According to MACE-MPA-0 (machine-learned potential), Ni3AgBi (P-6m2) has a G_VRH of 14.95 GPa, a Hill Young's modulus E_H of 42.61 GPa, a single-crystal elastic constant C11 of 123.3 GPa, a single-crystal elastic constant C12 of 115.9 GPa, a single-crystal elastic constant C13 of 41.83 GPa and a single-crystal elastic constant C33 of 205.0 GPa.